First-principles data

With r2SCAN, we obtain for an O atom (neighbours Ga at 1.84 Å (which has 4 O), Ga at 1.88 Å (4 O), In at 2.29 Å (6 O), Zn at 2.39 Å (5 O); 3.27 Å from the defect) at interstitial H (charge -1; as H on metal; nearest metals Ga at 1.5 Å, Zn at 2.3 Å, Ga at 2.5 Å, Ga at 2.9 Å and Zn at 3.0 Å) in glassy InGaZnO₄ (remark: not checked against measurements; a learned potential made the glass; the structure isn't a minimum in HSE06; usually not the lowest form at this charge; without the cell's charged background, about 0.2 eV higher per unit of positive charge; with the core hole its sign may differ) an O 1s BE shift (initial state only) vs. mean O BE of the defect-free film of 0.14 eV and an initial-state O 1s core-level binding energy shift relative to the same atom in the defect-free structure of 0.32 eV.